{"compound": "rhombohedral WSe2", "space_group": "R3m", "system": "carriers: electrons", "method": "a model fitted to full electron-phonon transport (PBEsol, on bands fitted to HSE06's, with spin-orbit coupling)", "maximum n-type power factor (direction-averaged, from a model fitted to full matrix elements) [μW/(cm K²)]": 110}